CaCd2Zn [Cmcm]
functional: DFT-r2SCAN
compression modulus: 50 GPa

ZnGa2SiSb4 [I-42m]
functional: r2SCAN+rVV10
compression modulus: 58 GPa